First-principles data

NbC in Fm-3m, on the lattice of VC; DFT-LDA; theoretical band-gap energy: 0.00 eV [experimental value: unstrained NbC (NaCl type, Fm-3m): band gap 0 eV (a metal, no gap)]
ferroelectric LiTaO3; HSE06 hybrid DFT; theoretical minimum direct energy gap: 5.278 eV [experimental value: smallest direct gap 4.9 eV (298 K)]
PtNiGeSi in P4mm, +4.5% biaxial strain in the (010) plane; DFT (PBE); unit-cell parameter c: 5.225 angstrom; volumetric mass density: 10.15 g/cm³; average nearest-neighbor distance ⟨d_NN⟩: 2.502 angstrom; d_min(Ge–first shell): 2.485 angstrom; largest Ge–ligand distance in the first coordination shell: 2.634 angstrom; strain along the (010) plane normal: -6.409 %
GeBi2Te4 in R-3m, under an applied pressure of 4 GPa; rVV10; theoretical minimum direct energy gap: 0.404 eV [experimental value: GeBi2Te4 (R-3m) at ambient pressure: band gap 0.18 eV]
beryllium mercury zinc telluride BeHgZn2Te4 in C2, ε_biax = +2.4% in the (001) plane, all other strains zero; DFT (PBEsol); directionally averaged hole effective mass (harmonic mean): 0.158 mₑ; strain energy per atom: 10.98 meV/atom; average in-plane stress (tensile positive): 2.559 GPa
GeC3O8 in C2, +3% uniaxial strain along [100], other dimensions held; CHGNet 0.3.0+D3(BJ) (machine-learned potential); strain energy per atom: 2.994 meV/atom; applied uniaxial stress (σ > 0 for tension): 3.293 GPa
Cd3B2Pb3C2 in P-6m2; DFT (PBE); DOS near E_F (about ±0.2 eV): 0.428 states/eV per atom
yttrium aluminum oxide Y3AlO6 in R3; DFT (PBE); electron band mass: 0.52 mₑ